Computed values

P-4m2 Ga2AsP(100) [zincblende (110)] on I41/amd ThCl4(100); r2SCAN+rVV10 with HSE06 band edges; valence band discontinuity ΔEv (positive if higher in the film): 3.01 eV; conduction band discontinuity ΔEc (positive if higher in the film): -0.30 eV
rhombohedral CaCO3(0001) on top of hexagonal BaAl2O4(0001); r2SCAN+rVV10 with HSE06 band edges; valence band discontinuity ΔEv (positive if higher in the film): -0.12 eV; conduction band discontinuity ΔEc (positive if higher in the film): 1.38 eV
AlGaSb (18.75% Al)/GaSb heterojunction, coherently strained to (001)-oriented AlAs0.0625Sb0.9375; HSE06 + SOC; conduction band discontinuity ΔEc (positive if higher in the second layer): -0.127 eV; valence band discontinuity ΔEv (positive if higher in the first layer): -0.096 eV; calculated energy gap of the first layer: 0.765 eV; calculated energy gap of the second layer: 0.542 eV
cubic Ca4Al6O13(100) on top of tetragonal Cu2HgSiTe4(001); r2SCAN+rVV10 with HSE06 band edges; valence band discontinuity ΔEv (positive if higher in the film): -2.36 eV; conduction band discontinuity ΔEc (positive if higher in the film): 2.54 eV
Im-3m Ta(110) on P-421m BaTe3(100); r2SCAN+rVV10; minimum distance across the interface d_min: 2.72 Å; interface dipole (ID): -0.45 eV
YNi3 contact to 6H-SiC(0001); r²SCAN; energy per unit interface area: 1.09 J/m^2
monoclinic MoTe2(001)/tetragonal Na2HgO2(001) Schottky contact; r2SCAN+rVV10 with HSE06 band edges (remark: this method failed a lab check: a barrier's change between two metals on one substrate); n-type SBH: 1.99 eV; p-type SBH: 0.80 eV
cubic GaP(110) on top of cubic AlAs(110); r2SCAN+rVV10 with HSE06 band edges (remark: this method missed its lab check); conduction band discontinuity ΔEc (positive if higher in the film): 0.26 eV
W(110) on Sc-ended ScB2(0001) (aluminium diboride structure); r2SCAN+rVV10; interfacial cleavage energy: 4.06 J/m^2; W_adh (upper limit 2 × metal surface energy): 4.06 J/m^2; contact angle: 88 deg; interfacial spacing d: 2.53 Å
Hf3Sb on amorphous HfO2; r2SCAN with HSE06 band edges (remark: a learned potential made the glass; doubtful); p-type SBH: 4.458 eV
tetragonal AlInP2(100) [zincblende (110)] on top of cubic GaAs(110); r2SCAN+rVV10 (remark: not checked against measurements); valence band discontinuity ΔEv (positive if higher in the film): -0.60 eV; conduction band discontinuity ΔEc (positive if higher in the film): 0.28 eV [experimental value: the interface of GaAs with In0.5Al0.5P: valence band offset = 0.62 eV (GaAs's edge is the higher), conduction band offset = 0.31 eV (In0.5Al0.5P's edge is the higher)]
C2/c NdB3O6(10-1) on I4/mmm SnF4(001); r2SCAN+rVV10; work of separation (WoS): 0.28 J/m^2; minimum distance across the interface d_min: 2.59 Å; interface dipole (ID): -0.48 eV